Simulation summary

formula & symmetry & system & theory & vacancy-induced Δμ$_{tot}$ [μ_B] \\
\hline
La$_2$GeH$_2$ & I4/mmm, no. 139 & v$_{\mathrm{La}}^{0}$ center & r2SCAN & 0.00 \\